Simulation summary

Sr2La2O5 in C2/c; HSE06; theoretical least direct gap: 4.61 eV; theoretical band gap with spin-orbit coupling: 4.51 eV